First-principles data

Formula, Space group, Functional, Remark, Result
YFeSi3, Cmmm, r²SCAN+SOC, -, orbital moment of Fe for a-axis magnetisation 0.056 μB; orbital moment μL of Fe for spins parallel to the c axis 0.048 μB
LiBa₃IrO₆, C2/c, r2SCAN meta-GGA, -, theoretical electronic band gap Eg with SOC included 0.52 eV
BaU₂S₅, I4/mcm, r2SCAN meta-GGA, -, U atomic magnetic moment μ(U) 1.90 μB
"AlInP₂ (001) (P4̄m2) [zincblende (100)] on top of ZnGeAs₂ (100) (I4̄2d), lattice match 3", -, r²SCAN+rVV10 with dielectric-dependent hybrid r²SCAN band edges, not checked against measurements, valence band discontinuity ΔEv (positive if higher in AlInP₂) -0.82 eV; conduction band discontinuity ΔEc (positive if higher in AlInP₂) 0.57 eV